| compound | symmetry | case | method | remark | result |
|---|---|---|---|---|---|
| amorphous oxide of In and Zn in the atomic ratio 1:1 | - | O atom (bonded to 2 In and 2 Zn; 3.50 Å from the defect) at interstitial H (charge -1; as a hydroxyl; nearest metals Zn at 2.5 Å, Zn at 2.7 Å, In at 2.8 Å, In at 2.8 Å and In at 3.0 Å) | r2SCAN | not checked against measurements; a learned potential made the glass; it may ionize in a larger cell; metals trap two of the electrons, and in HSE06 such forms are almost never as stable as charge +1; without the cell's charged background, about 0.2 eV higher per unit of positive charge; with the core hole its sign may differ | initial-state contribution to the O 1s binding energy shift from the average over O atoms in the defect-free film -0.10 eV; initial-state oxygen 1s core-electron binding energy minus that of the same atom without the defect -0.41 eV |
| amorphous oxide of In and Zn in the atomic ratio 1:2 | - | In atom (bonded to 5 O; 2.65 Å from the defect) at an O vacancy holding two H (charge +2; as one H on metal and a hydroxyl; the missing O was bonded to 2 In and 2 Zn; nearest metals In at 2.1 Å, Zn at 2.1 Å, Zn at 2.4 Å, In at 2.8 Å and Zn at 3.0 Å) | r2SCAN | such values missed their lab check, which had only other elements; a learned potential made the glass | ¹¹⁵In nuclear quadrupole coupling constant (C_Q) -284 MHz; η (EFG) 0.83 |
| C | Fd-3m | point defect W_C, charge 0, spin 1, about Td symmetry, nucleus: C with 4 C at 1.54 to 1.56 Å, 2.96 Å from the atom with the most spin, mean of 12 alike | DD-PBE0 on HSE06 geometries | - | isotropic ¹³C hyperfine coupling constant 0.36 MHz; ¹³C anisotropic hyperfine parameter b (A∥ = a + 2b) 0.65 MHz; net spin within the atom's Voronoi cell 0.004 electrons |
| amorphous Ga-Zn oxide (Ga:Zn = 5:1) | - | O atom (bonded to 2 Ga and 1 Zn at 1.83 to 1.95 Å), defect-free, quenched sample 7 | LAK on r²SCAN geometries | such values missed their lab check; a learned potential made the glass | ¹⁷O C_Q 4.85 MHz |
| reaction Hf(cyclo[CCHCHCHCH])Cp(NH)Cl* → Hf(cyclo[CCHCHCHCH])(NH)Cl* + (Cp)* on Hf/N-terminated HfN(100) | - | - | harmonic transition-state theory on r²SCAN+rVV10//rev-vdW-DF2 | the same calculation in rev-vdW-DF2 missed its lab check on barriers | log10(k1/s⁻¹), forward step, T = 200 °C -2.3; log10(k1/s⁻¹), forward step, T = 300 °C 0.4; log10(k1/s⁻¹), forward step, T = 400 °C 2.2; log10 of the reverse rate coefficient in s⁻¹ per surface site at 300 °C, for unit coverages of the reacting species -4.3 |
| Ge(111) with every top Ge atom bearing a single Br | - | etch step Cl2(g) → Cl (on a further Br) + Cl (on a further Ge), with the surface's Ge-Br parted, which frees BrCl (the first reaction of Cl2 near the Ge-Ge back bond of (*Ge)3GeBr), simulation cell with a 1.25 nm² cross-section parallel to the surface | transition-state theory on rev-vdW-DF2//r²SCAN+rVV10 | r2SCAN+rVV10 missed its lab check on barriers; another bond may react more easily | log10 of the rate per empty site in s⁻¹ for gas-phase reactant at 1 Torr crossing the barrier at 25 °C -26.3; log10 of the rate per empty site in s⁻¹ for gas-phase reactant at 1 Torr crossing the barrier at 250 °C -13.8; log10 of the rate per empty site in s⁻¹ for gas-phase reactant at 1 Torr crossing the barrier at 600 °C -7.0; log10 of the rate constant (s⁻¹) from the adsorbed state at 25 °C -19.1; log10 of the rate constant (s⁻¹) from the adsorbed state at 250 °C -5.8 |
| wurtzite ZnO | P63mc | Tc on Zn's site, charge +1, spin 2, about Cs symmetry, nucleus: O with 3 Zn at 1.95 to 2.03 Å and 1 Tc at 2.05 Å, 2.05 Å from the atom with the most spin, mean of 2 alike | r²SCAN on HSE06 geometries | - | ¹⁷O nuclear quadrupole coupling e²Qq/h 0.96 MHz; net spin within the atom's Voronoi cell 0.157 electrons |
| one Mg atom on free-standing monolayer 1H-MoTe2 with O in place of one Te of the upper face | - | - | rev-vdW-DF2 on r²SCAN+rVV10 geometries | the same calculation in r2SCAN+rVV10 missed its lab check | E_sheet + E_free atom − E_sheet+atom at the most stable site 1.12 eV; ETS − E_free atom for penetration through the sheet 1.93 eV; most favorable site energy, adatom on the perfect sheet as reference -0.84 eV; energy of the penetration transition state referenced to the adatom on the pristine sheet 2.21 eV |
| amorphous oxide of In and Zn in the atomic ratio 2:1 | - | O atom (bonded to 2 In and 2 Zn; 3.75 Å from the defect) at interstitial H (charge +1; as a hydroxyl; nearest metals Zn at 2.4 Å, Zn at 2.5 Å, Zn at 2.5 Å, In at 2.8 Å and Zn at 2.9 Å) | r2SCAN | such values missed their lab check; a learned potential made the glass | ¹⁷O C_Q 1.59 MHz; η (EFG) 0.37 |
| Co on W's site beside O on Se's site in free-standing monolayer 2H-WSe2 | - | - | r²SCAN+rVV10 | such values missed their lab check | donor level (0/+) above Ev 0.18 eV; donor ionization energy (0/+) 1.52 eV; vacuum-aligned ε(+1/0) -5.16 eV; acceptor ionization energy (-/0) 1.16 eV; acceptor level (-/0) below Ec 0.54 eV; vacuum-aligned ε(0/-1) -4.18 eV |
| Ge–O scission in Ge(OH)₃-OH(aq) by F⁻(aq) | - | 3 additional explicit water molecules, 1 M etchant, associative mechanism | ωB97M-V/C-PCM//B3LYP-D4 | this method missed its lab check; the change with temperature is unreliable | per-bond log10 TST rate (rate in s⁻¹) for 1 M etchant at T = 80 °C 3.2 |
| reaction Ni(CH2CHCH2)(Cp)* → Ni(CH2CHCH2)* + (Cp)* on Ni/Si-terminated NiSi(111) precovered with 3.5 CH3 per nm² | - | 1.16 nm² of surface per periodic cell | harmonic transition-state theory on optB88-vdW//rev-vdW-DF2 | the same calculation in rev-vdW-DF2 missed its lab check on clean surfaces' barriers; the layer rearranges into a higher form than its reference, and a lower one may exist; the barrier may be far too high, as the path may not begin at the reactant's lowest pose; may be too fast, as any rise to the separated fragments isn't counted | log10(k1/s⁻¹), forward step, T = 200 °C 5.1; log10(k1/s⁻¹), forward step, T = 300 °C 6.4; log10(k1/s⁻¹), forward step, T = 400 °C 7.3 |
| second transition state in the aqueous cleavage of the Ge-O bond of Ge(GeH3)(OH)2-OGeH3 (a cluster model of germanium's native oxide) by HCl | - | 3 further explicit waters, etchant at 1 mol/L, its parts already together, associative path; at this point: Ge-O breaks | B3LYP-D4/C-PCM | - | Ge-O bond distance (bond to the leaving group) 2.813 Å; magnitude of the imaginary vibrational frequency 42 cm⁻¹ |
| single Nb adatom at a close-packed step of fcc Co(100) | - | - | RPBE | the same calculation in r2SCAN+rVV10 missed its lab check on barriers; the adatom is metastable, as it's lower once it enters or rearranges the surface | hop barrier on the terrace at the top of the step 0.577 eV; migration barrier along the step bottom, by hopping 0.240 eV; energy barrier for an adatom at the upper step edge to hop down to the lower terrace 1.159 eV; Schwoebel barrier for hopping over the step edge (descent saddle less terrace saddle) 0.715 eV; Ea for step descent by exchange (initial state at the upper step edge) 0.533 eV; ES barrier for descent by exchange, E_saddle(step) − E_saddle(terrace) 0.088 eV |
| N on O's site near the interface of amorphous Al2O3 on amorphous InGaZnO4 | - | 6.6 Å into the amorphous InGaZnO4 from interface 2 | HISS | one site in one model; a metastable level in HSE06; includes a wider rearrangement of the stack; an unsure charge correction; its depth differs with its charge; the same calculation in HSE06 missed its lab check | defect level (+2/+1) above EV of a-InGaZnO₄ 2.22 eV |
| Cl at the coincidence interface of Ru(0001) with β-Si3N4(0001) | - | one solute atom per 1.58 nm², matched at 25:3 surface cells, rotated by 30°, Si3N4 strained by 2.6% and 2.6% | r2SCAN | this method missed its lab check; an idealized interface, with no sites tried inside the Si3N4; the fracture surfaces are metastable; includes a transfer of charge that parted faces wouldn't have | free-surface minus interface segregation energy per solute atom (Rice-Wang, negative = embrittling), with the solute on the Si₃N₄ fracture surface -2.64 eV; ΔW_sep (solute on the Si₃N₄ fracture surface) -0.27 J m⁻² |
| indium phosphide (InP) | F-43m | Fe substituting for In at the In core of a 30° Shockley partial, Burgers vector 1/6⟨112⟩, line along ⟨110⟩, glide plane (111), core structure: glide set, with its core atoms paired along the line, one defect per 16.7 Å of line | r2SCAN | not checked against measurements | charge transition level ε(0/-1) in the bulk, relative to the VBM 0.71 eV |
| OH⁻-mediated Si–O bond scission in the SiO₂ model cluster Si(OH)F₂-OSiH₃ in water | - | 4 additional explicit water molecules, 1 M etchant, associative mechanism | DLPNO-CCSD(T)/CBS//B3LYP-D4 plus ωB97M-V/SMD solvation | this method missed its lab check; in ωB97M-V/SMD it lies below a neighboring minimum, so is no barrier from that side | ΔG(TS2, 2 H transfers) vs. separated reactants at 25 °C 20.7 kJ/mol |
| alpha-quartz SiO₂ | - | (Liᵢ + Mg_Si) complex, charge +1, spin 1, about C2 symmetry, nucleus: Si with 4 O at 1.59 to 1.68 Å, 1.68 Å from the atom with the most spin, mean of 2 alike | HSE06 | the ground state is unsure | net spin within the atom's Voronoi cell -0.012 electrons; s-orbital spin population in the atom's PAW sphere -0.004 electrons; Np↑ − Np↓ in the atom's PAW sphere -0.011 electrons; integrated d spin density inside the atomic PAW sphere -0.003 electrons |
| bare Rh(111) | - | band of the rock of NH2 bonded to two Rh (2 modes per cell) at the reacting site after the step N2H4 → NH2* + NH2* (N2H4 dissociates at its N-N bond), 1.0 nm² cell | PBEsol | such values missed their lab check in r2SCAN+rVV10; the product may have lower forms | ω_harm (intensity-weighted mean) 618 cm⁻¹ |
| O atom in an interstitial position near the boundary between monoclinic HfO₂(001) and amorphous SiO₂ | - | 6.3 Å into the monoclinic HfO2 from interface 1, bonded to 3 Hf + 1 O at charge +2, bonded to 3 Hf at charge -2, Fermi level at the VBM of monoclinic HfO2, against O2 molecules | HSE06 | one site in one model; the defect moves or rebonds away from this site; its depth differs with its charge; not checked against measurements | formation energy for a defect charge of -2 6.36 eV |
| amorphous oxide of In and Ga in the atomic ratio 1:1 | - | In atom (bonded to 6 O; 3.10 Å from the defect) at an O vacancy holding two H (charge 0; as two H on metals; the missing O was bonded to 2 In and 1 Ga; nearest metals Ga at 1.7 Å, In at 2.2 Å, In at 2.2 Å, In at 3.6 Å and Ga at 3.7 Å) | r2SCAN | such values missed their lab check, which had only other elements; a learned potential made the glass | ¹¹⁵In nuclear quadrupole coupling constant (C_Q) 204 MHz; η (EFG) 0.61 |
| tetragonal P42/nmc Hf₀.₂₅Zr₀.₇₅O₂ with Ti substituting 6.25% of the cations | - | fully relaxed Zr₂₃Hf₇Ti₂O₆₄ supercell, one special quasi-random structure | HSE06 on r²SCAN+rVV10 geometries | not checked against measurements | theoretical energy band gap (counting any defect levels) 5.12 eV |
| (10-10) face of β-Si₃N₄ (4.5 NH₂ + 4.5 NH per nm²) after adsorption of 6.0 HF per nm² | - | removal of one surface atom as NH3(g), simulation cell with a 1.32 nm² cross-section parallel to the surface | HSE06//r²SCAN+rVV10 | not checked against measurements; an upper bound | removal energy at the easiest site found, with any ligands taken from the surface 0.34 eV |